First-principles data

* FeNb<sub>5</sub>O<sub>14</sub> (space group C2/m, #12): HSE06 calculated band gap 3.39 eV
* In<sub>2</sub>MgN<sub>4</sub>Sr<sub>2</sub> (space group P4/mmm, #123): r2SCAN calculated band gap 0.00 eV
* BaCdO2 (space group I-42d): HSE06 calculated band gap 2.91 eV
* O<sub>10</sub>Pd<sub>3</sub>V<sub>2</sub> (space group P4<sub>2</sub>/mnm, #136): r2SCAN+rVV10 calculated band gap 0.00 eV
* Mo11P (space group P-3m1): r2SCAN calculated band gap 0.00 eV
* LiNiMo2N4 (space group Pbcm): PBEsol calculated band gap 0.00 eV
* BiCu<sub>3</sub>O<sub>4</sub> (space group Pbcm, #57): r2SCAN+rVV10 calculated band gap 0.57 eV
* TlFeO2 (space group R32): r2SCAN+U calculated band gap 2.71 eV